Task: estimate the scalar-relativistic MP2 result for the Li–Hf pair (neutral atoms, isolated) (lowest state found, referenced to the free atoms) (remark: not checked against measurements; lacks spin-orbit coupling, which matters here).
Answer: E_int at R = 1.3 Å 9.240 eV, E_int at R = 1.4 Å 6.196 eV, E_int at R = 1.5 Å 4.340 eV, E_int at R = 1.6 Å 3.138 eV, E_int at R = 1.8 Å 1.729 eV and E_int at R = 2 Å 0.976 eV

Q: What does scalar-relativistic LDA give for the I–Ba pair (neutral atoms, isolated) (lowest state found, referenced to the free atoms) (remark: not checked against measurements)?
A: The E_int at R = 1.4 Å is 82.57 eV, the E_int at R = 1.5 Å is 59.01 eV, the E_int at R = 1.6 Å is 42.56 eV, the E_int at R = 1.8 Å is 20.43 eV, the E_int at R = 2 Å is 8.285 eV and the E_int at R = 2.2 Å is 1.855 eV.

Task: estimate the scalar-relativistic ωB97M-V result for the P–Nb pair (neutral atoms, isolated) (lowest state found, referenced to the free atoms) (remark: not checked against measurements).
Answer: E_int at R = 0.5 Å 1173.0 eV, E_int at R = 0.6 Å 665.6 eV, E_int at R = 0.7 Å 410.6 eV, E_int at R = 0.8 Å 264.7 eV, E_int at R = 0.9 Å 171.5 eV and E_int at R = 1 Å 109.9 eV

Task: estimate the scalar-relativistic CCSD(T) result for the N–O pair (neutral atoms, isolated) (lowest state found, referenced to the free atoms) (remark: not checked against measurements).
Answer: E_int at R = 0.25 Å 866.3 eV, E_int at R = 0.3 Å 600.7 eV, E_int at R = 0.35 Å 429.4 eV, E_int at R = 0.4 Å 304.4 eV, E_int at R = 0.45 Å 213.5 eV and E_int at R = 0.5 Å 148.2 eV

Q: What does scalar-relativistic PBE0 give for the I–Tl pair (neutral atoms, isolated) (lowest state found, referenced to the free atoms) (remark: not checked against measurements)?
A: The E_int at R = 0.9 Å is 586.6 eV, the E_int at R = 1 Å is 372.1 eV and the E_int at R = 1.1 Å is 238.0 eV.

Task: estimate the scalar-relativistic PBE0 result for the Cu–Pd pair (neutral atoms, isolated) (lowest state found, referenced to the free atoms) (remark: not checked against measurements).
Answer: E_int at R = 1.3 Å 32.95 eV, E_int at R = 1.4 Å 20.07 eV, E_int at R = 1.5 Å 11.87 eV, E_int at R = 1.6 Å 6.676 eV, E_int at R = 1.8 Å 1.356 eV and E_int at R = 2 Å -0.644 eV

Q: What does scalar-relativistic MP2 give for the I–Os pair (neutral atoms, isolated) (lowest state found, referenced to the free atoms) (remark: not checked against measurements; lacks spin-orbit coupling, which matters here)?
A: The E_int at R = 1.2 Å is 136.7 eV, the E_int at R = 1.3 Å is 88.99 eV, the E_int at R = 1.4 Å is 57.20 eV, the E_int at R = 1.5 Å is 36.23 eV, the E_int at R = 1.6 Å is 22.55 eV and the E_int at R = 1.8 Å is 7.340 eV.

Q: What does scalar-relativistic PBE0 give for the Sr–Cs pair (neutral atoms, isolated) (lowest state found, referenced to the free atoms) (remark: not checked against measurements)?
A: The E_int at R = 0.8 Å is 626.1 eV, the E_int at R = 0.9 Å is 405.3 eV, the E_int at R = 1 Å is 275.4 eV, the E_int at R = 1.1 Å is 192.7 eV, the E_int at R = 1.2 Å is 137.1 eV and the E_int at R = 1.3 Å is 98.42 eV.

Task: estimate the scalar-relativistic Hartree-Fock result for the K–Mo pair (neutral atoms, isolated) (lowest state found, referenced to the free atoms) (remark: not checked against measurements).
Answer: E_int at R = 0.25 Å 8539.3 eV, E_int at R = 0.3 Å 5653.1 eV, E_int at R = 0.35 Å 3935.1 eV, E_int at R = 0.4 Å 2725.0 eV, E_int at R = 0.45 Å 1949.5 eV and E_int at R = 0.5 Å 1440.7 eV

Q: What does scalar-relativistic PBE0 give for the Ar–Ca pair (neutral atoms, isolated) (lowest state found, referenced to the free atoms) (remark: not checked against measurements)?
A: The E_int at R = 0.2 Å is 7095.0 eV, the E_int at R = 0.25 Å is 4561.7 eV, the E_int at R = 0.3 Å is 3070.8 eV, the E_int at R = 0.35 Å is 2107.3 eV, the E_int at R = 0.4 Å is 1499.0 eV and the E_int at R = 0.45 Å is 1103.7 eV.

Q: What does scalar-relativistic Hartree-Fock give for an isolated system of two neutral barium atoms (lowest state found, referenced to the free atoms) (remark: not checked against measurements)?
A: The E_int at R = 0.35 Å is 10947.1 eV, the E_int at R = 0.4 Å is 7558.3 eV, the E_int at R = 0.45 Å is 5406.3 eV, the E_int at R = 0.5 Å is 3869.9 eV, the E_int at R = 0.6 Å is 2131.4 eV and the E_int at R = 0.7 Å is 1312.3 eV.

Q: What does scalar-relativistic MP2 give for the O–Re pair (neutral atoms, isolated) (lowest state found, referenced to the free atoms) (remark: not checked against measurements; lacks spin-orbit coupling, which matters here)?
A: The E_int at R = 1.4 Å is -3.023 eV and the E_int at R = 1.5 Å is -4.954 eV.

Task: estimate the scalar-relativistic PBE0 result for the Cl–Cr pair (neutral atoms, isolated) (lowest state found, referenced to the free atoms) (remark: not checked against measurements).
Answer: E_int at R = 0.5 Å 841.2 eV, E_int at R = 0.6 Å 495.6 eV, E_int at R = 0.7 Å 298.7 eV, E_int at R = 0.8 Å 176.0 eV, E_int at R = 0.9 Å 106.4 eV and E_int at R = 1 Å 68.01 eV

Q: What does scalar-relativistic ωB97M-V give for an isolated pair of neutral H and K atoms (lowest electronic state found, relative to the separate atoms) (remark: not checked against measurements)?
A: The E_int at R = 0.05 Å is 3924.9 eV, the E_int at R = 0.07 Å is 2515.9 eV, the E_int at R = 0.1 Å is 1507.7 eV, the E_int at R = 0.125 Å is 1068.2 eV, the E_int at R = 0.15 Å is 796.4 eV and the E_int at R = 0.2 Å is 493.5 eV.

Q: What does scalar-relativistic Hartree-Fock give for an isolated pair of neutral Sc and Se atoms (lowest electronic state found, relative to the separate atoms) (remark: not checked against measurements)?
A: The E_int at R = 1.2 Å is 53.91 eV, the E_int at R = 1.3 Å is 36.30 eV, the E_int at R = 1.4 Å is 24.75 eV, the E_int at R = 1.5 Å is 16.30 eV, the E_int at R = 1.6 Å is 10.12 eV and the E_int at R = 1.8 Å is 2.727 eV.

Q: What does scalar-relativistic CCSD(T) give for an isolated pair of neutral Mg and Ca atoms (lowest electronic state found, relative to the separate atoms) (remark: not checked against measurements; less sure, as one determinant describes the pair poorly)?
A: The E_int at R = 1.4 Å is 18.98 eV, the E_int at R = 1.5 Å is 14.21 eV, the E_int at R = 1.6 Å is 11.01 eV, the E_int at R = 1.8 Å is 7.209 eV, the E_int at R = 2.4 Å is 2.285 eV and the E_int at R = 2.6 Å is 1.383 eV.

Q: What does scalar-relativistic MP2 give for the Rb–Nb pair (neutral atoms, isolated) (lowest state found, referenced to the free atoms) (remark: not checked against measurements)?
A: The E_int at R = 0.9 Å is 306.8 eV, the E_int at R = 1 Å is 200.6 eV, the E_int at R = 1.1 Å is 132.6 eV, the E_int at R = 1.2 Å is 88.32 eV, the E_int at R = 1.3 Å is 59.39 eV and the E_int at R = 1.4 Å is 39.75 eV.

Task: estimate the scalar-relativistic ωB97M-V result for an isolated pair of neutral F and Cl atoms (lowest electronic state found, relative to the separate atoms) (remark: not checked against measurements).
Answer: E_int at R = 0.35 Å 1006.5 eV, E_int at R = 0.4 Å 728.9 eV, E_int at R = 0.45 Å 547.8 eV, E_int at R = 0.5 Å 421.9 eV, E_int at R = 0.6 Å 243.6 eV and E_int at R = 0.7 Å 134.3 eV

Q: What does scalar-relativistic r2SCAN give for the Ne–La pair (neutral atoms, isolated) (lowest state found, referenced to the free atoms) (remark: not checked against measurements; r2SCAN's free La atom has a configuration that isn't the lowest in CCSD(T))?
A: The E_int at R = 2.6 Å is 0.204 eV, the E_int at R = 2.8 Å is 0.108 eV and the E_int at R = 3 Å is 0.062 eV.

Task: estimate the scalar-relativistic r2SCAN result for the Zn–In pair (neutral atoms, isolated) (lowest state found, referenced to the free atoms) (remark: not checked against measurements).
Answer: E_int at R = 0.3 Å 9109.6 eV, E_int at R = 0.35 Å 6104.3 eV, E_int at R = 0.4 Å 4271.0 eV, E_int at R = 0.45 Å 3071.1 eV, E_int at R = 0.5 Å 2188.1 eV and E_int at R = 0.6 Å 1167.8 eV

Task: estimate the scalar-relativistic CCSD(T) result for the O–F pair (neutral atoms, isolated) (lowest state found, referenced to the free atoms) (remark: not checked against measurements).
Answer: E_int at R = 0.07 Å 9411.2 eV, E_int at R = 0.1 Å 5604.1 eV, E_int at R = 0.125 Å 3927.1 eV, E_int at R = 0.15 Å 2879.7 eV, E_int at R = 0.2 Å 1714.7 eV and E_int at R = 0.25 Å 1127.0 eV

Task: estimate the scalar-relativistic r2SCAN result for an isolated pair of neutral Ar and Pt atoms (lowest electronic state found, relative to the separate atoms) (remark: not checked against measurements).
Answer: E_int at R = 0.7 Å 635.6 eV, E_int at R = 0.8 Å 378.8 eV and E_int at R = 0.9 Å 228.9 eV

Task: estimate the scalar-relativistic LDA result for the Cl–Cu pair (neutral atoms, isolated) (lowest state found, referenced to the free atoms) (remark: not checked against measurements).
Answer: E_int at R = 1.8 Å -4.050 eV

Q: What does scalar-relativistic r2SCAN give for an isolated pair of neutral Si and Hf atoms (lowest electronic state found, relative to the separate atoms) (remark: not checked against measurements; lacks spin-orbit coupling, which matters here)?
A: The E_int at R = 0.9 Å is 182.9 eV, the E_int at R = 1 Å is 117.0 eV, the E_int at R = 1.1 Å is 74.57 eV, the E_int at R = 1.2 Å is 47.36 eV, the E_int at R = 1.3 Å is 30.19 eV and the E_int at R = 1.4 Å is 19.15 eV.

Task: estimate the scalar-relativistic Hartree-Fock result for an isolated system of two neutral xenon atoms (lowest state found, referenced to the free atoms) (remark: the same calculation in r2SCAN missed its lab check on noble gases' repulsion below 80 eV).
Answer: E_int at R = 1.4 Å 96.79 eV, E_int at R = 1.5 Å 72.18 eV, E_int at R = 1.6 Å 54.68 eV, E_int at R = 1.8 Å 32.25 eV, E_int at R = 2 Å 19.58 eV and E_int at R = 2.2 Å 11.65 eV

Q: What does scalar-relativistic PBE0 give for an isolated pair of neutral He and N atoms (lowest electronic state found, relative to the separate atoms) (remark: not checked against measurements)?
A: The E_int at R = 1.2 Å is 3.385 eV, the E_int at R = 1.3 Å is 3.185 eV, the E_int at R = 1.4 Å is 2.264 eV, the E_int at R = 1.5 Å is 1.597 eV, the E_int at R = 1.6 Å is 1.119 eV and the E_int at R = 1.8 Å is 0.537 eV.

Task: estimate the scalar-relativistic LDA result for an isolated system of two neutral aluminum atoms (lowest state found, referenced to the free atoms) (remark: not checked against measurements).
Answer: E_int at R = 0.8 Å 103.8 eV, E_int at R = 0.9 Å 67.22 eV, E_int at R = 1 Å 45.67 eV, E_int at R = 1.1 Å 32.21 eV, E_int at R = 1.2 Å 23.25 eV and E_int at R = 1.3 Å 16.75 eV

Task: estimate the scalar-relativistic Hartree-Fock result for the F–V pair (neutral atoms, isolated) (lowest state found, referenced to the free atoms) (remark: not checked against measurements).
Answer: E_int at R = 0.4 Å 902.7 eV, E_int at R = 0.45 Å 654.5 eV, E_int at R = 0.5 Å 471.4 eV, E_int at R = 0.6 Å 248.0 eV, E_int at R = 0.7 Å 137.3 eV and E_int at R = 0.8 Å 80.32 eV

Task: estimate the scalar-relativistic r2SCAN result for the N–Sr pair (neutral atoms, isolated) (lowest state found, referenced to the free atoms) (remark: not checked against measurements).
Answer: E_int at R = 1.6 Å 0.171 eV, E_int at R = 1.8 Å -1.412 eV and E_int at R = 2 Å -1.653 eV

Q: What does scalar-relativistic r2SCAN give for an isolated pair of neutral Cs and Tl atoms (lowest electronic state found, relative to the separate atoms) (remark: not checked against measurements)?
A: The E_int at R = 0.4 Å is 9327.1 eV, the E_int at R = 0.45 Å is 6554.2 eV, the E_int at R = 0.5 Å is 4766.3 eV, the E_int at R = 0.6 Å is 2669.1 eV, the E_int at R = 0.7 Å is 1555.1 eV and the E_int at R = 0.8 Å is 954.5 eV.

Q: What does scalar-relativistic PBE0 give for the Rh–Ag pair (neutral atoms, isolated) (lowest state found, referenced to the free atoms) (remark: not checked against measurements)?
A: The E_int at R = 0.35 Å is 8359.9 eV, the E_int at R = 0.4 Å is 5727.3 eV, the E_int at R = 0.45 Å is 4093.6 eV, the E_int at R = 0.5 Å is 3025.6 eV, the E_int at R = 0.6 Å is 1726.5 eV and the E_int at R = 0.7 Å is 991.7 eV.

Q: What does scalar-relativistic r2SCAN give for the H–Cs pair (neutral atoms, isolated) (lowest state found, referenced to the free atoms) (remark: not checked against measurements)?
A: The E_int at R = 0.6 Å is 91.31 eV, the E_int at R = 0.7 Å is 58.29 eV, the E_int at R = 0.8 Å is 37.82 eV, the E_int at R = 0.9 Å is 24.89 eV, the E_int at R = 1 Å is 16.68 eV and the E_int at R = 1.1 Å is 11.44 eV.